Computed values

Task: estimate the r2SCAN meta-GGA result for an added Sc atom in a-SiN:H (H content 20 at.%) (charge: +1, configurational average over supercells) (remark: the glass is a bond-switching model; the guest binds to a flaw of the glass in some cells).
Answer: Bader charge of Sc (at the start of migration) 1.98 e, net spin moment (at the start of migration) 0.0 μB, distance from Sc to its nearest atom (at the start of migration) 2.03 Å and strain energy of the glass (at the start of migration) 5.86 eV